Simulation summary

Au2AgSn (space group P4/mmm, #123) was studied in vdW-DF-cx, where its V/N equals 19.1 Å^3/atom.
Ca2AlNbO6 (space group Fm-3m, #225) was studied in r²SCANh, where its calculated electronic band gap equals 4.35 eV.
Mg4SnSiO8 (space group P3m1, #156) was studied in r2SCAN, where its calculated electronic band gap equals 3.69 eV.
Within PET-OMat-S+D3(BJ) (machine-learned potential), Xe (space group Im-3m) is found to have a V/N of 63.7 Å^3/atom.
SiSSe (space group I-4m2) was studied in rev-vdW-DF2, where its calculated electronic band gap equals 0.89 eV.
Within PBEsol, AgCu2S2O10 (space group C2/m) (-1% uniaxial strain along [010]) is found to have a strain energy Es of 0.394 meV atom⁻¹ and a longitudinal stress in uniaxial tension (+) or compression (−) of -0.603 GPa.
Within MACE-MPA-0 (machine-learned potential), LiZrPdTl (space group P-43m, #215) is found to have a bulk modulus of 78 GPa.
Within r2SCAN, AlB2-type CrB2 is found to have a net spin moment of 0.67 μB per atom.
Nb10W (space group C2/m, #12) was studied in MACE-MPA-0 (machine-learned potential), where its Voigt–Reuss–Hill shear modulus equals 31.17 GPa, its VRH-averaged elastic modulus E equals 88.52 GPa, its polycrystalline Poisson's ratio ν (Hill average) equals 0.420, its vL (polycrystal) equals 4.917 km s⁻¹, its isotropic aggregate VS equals 1.829 km s⁻¹ and its Debye characteristic temperature from elastic data equals 235.7 K.
CoNi7 (space group I4/mmm, #139) was studied in PET-OMat-S (machine-learned potential), where its Voigt–Reuss–Hill shear modulus equals 95.58 GPa, its VRH-averaged elastic modulus E equals 247.2 GPa, its c11 equals 277.4 GPa, its c12 equals 159.5 GPa, its c13 equals 160.6 GPa and its c33 equals 278.4 GPa.
Within PBEsol, Ti5VAlC3 (space group R3m) (-1% uniaxial strain along [0001]) is found to have a density of states within about 0.2 eV of the Fermi energy of 0.613 states/eV per atom and a maximum site-projected spin moment of 0.000 μ_B.
Sr3BiO6 (space group R-3) (+0.5% uniaxial strain along [0001]) was studied in r2SCAN, where its strain energy Es equals 0.059 meV atom⁻¹ and its longitudinal stress in uniaxial tension (+) or compression (−) equals 0.450 GPa.